Calculations on CuS2 (space group Pnnm) (+0.5% uniaxial strain along [100]) with DFT (PBE) yield a density of states within about 0.2 eV of the Fermi level of 0.445 states/eV per atom, an energy relative to the unstrained cell of 0.091 meV/atom and a uniaxial stress, positive in tension of 0.466 GPa.
Calculations on HfV₄C₂N₃ (space group R3m, no. 160) (external pressure of 8 GPa) with TPSS yield a density of states within about 0.2 eV of the Fermi level of 0.616 states/eV per atom.